At the r2SCAN+D3(BJ)-ATM level, Zn₃PdRh₂ (#123) ((100) in-plane biaxial strain of +1%) shows an average volume per atom of 13.5 Å3/atom.
According to r2SCAN, RhRu (Pm-3m) has an average volume per atom of 14.4 Å3/atom.